| compound | space group | method | remark | result |
|---|---|---|---|---|
| Rb2CuSb | Cmcm | GGA-PBE | - | ΔH_f -0.3 eV per atom |
| Cs4Ge5Si4 | I4mm | r²SCAN | - | density 3.53 g/cm^3; cohesive energy (E_coh) 3.26 eV per atom |
| NiMnSnS4 | P2/m | r²SCAN | the magnetic order is undecided | largest atom-resolved magnetic moment 4.26 μB; magnetisation μ_0M 0.27 T |
| Sn2(BF4)F3 | C2 | r2SCAN+rVV10 | - | density 3.95 g/cm^3; cohesive energy (E_coh) 4.66 eV per atom |
| LuAlO3 | R-3c | r²SCAN | - | cell volume per atom 10 Å^3/atom |
| Ta2MnCo4Ir | P4/mmm | GGA-PBE | - | density 13.69 g/cm^3; energy above the convex hull of competing phases 36 meV/atom; cohesive energy (E_coh) 6.22 eV per atom; electronic density of states at the Fermi level N(E_F) 0.76 per eV per atom |
| RbKAgMgF6 | P4mm | r²SCAN | - | largest atom-resolved magnetic moment 0.28 μB; magnetisation μ_0M 0.00 T; E(lowest non-FM order) − E(FM) -17 meV per magnetic atom |
| ZrF3 (zirconium trifluoride) | Pm-3m | GGA-PBE | - | cell volume per atom 19 Å^3/atom |